First-principles data

Calculations on orthorhombic Ga2In2NP2As (space group #25) with optB88-vdW (remark: doubtful: it includes the strain energy of another functional's geometry) yield an energy of mixing from In4NP2As and Ga4NP2As in the Pmm2 structure of 42.86 meV/atom.